Simulation summary

| Formula | Symmetry | Functional | Result | measured |
|---|---|---|---|---|
| cubic perovskite thallium manganese trichloride | - | HSE12s | calculated widest gap near the Fermi level 5.267 eV; calculated gap between filled and empty levels 5.267 eV; largest spin moment on one atom 4.614 μB | TlMnCl3 (phase not stated): ordered moment 4.7 μB (for Mn, 4.2 K, neutron diffraction) |
| TaSrNO2 | I4cm, no. 108 | HSE06 | calculated widest gap near the Fermi level 2.771 eV; calculated gap between filled and empty levels 2.771 eV | TaSrNO2 (I4/mcm): optical gap 2.1 eV (powder, diffuse reflectance onset) |
| AlGaN2 | Cm, no. 8 | PBEsol+D3 | calculated widest gap near the Fermi level 2.988 eV; calculated gap between filled and empty levels 2.988 eV | - |
| Al4PAsSb2 | Pmm2, no. 25 | LDA | calculated widest gap near the Fermi level 0.630 eV; calculated gap between filled and empty levels 0.630 eV | - |